Computed values

formula; case; theory; remark; NQCC C_Q for ¹⁷O [MHz]
amorphous InGaZnO4; "O atom (bonded to 2 In and 2 Ga; 3.97 Å from the defect) at an O vacancy (charge +2; the missing O was bonded to 2 In and 1 Zn; nearest metals Zn at 2.1 Å, In at 2.2 Å, In at 2.4 Å, Ga at 3.1 Å and Ga at 3.4 Å)"; HSE06 on r²SCAN geometries; "such values missed their lab check; a learned potential made the glass"; -3.48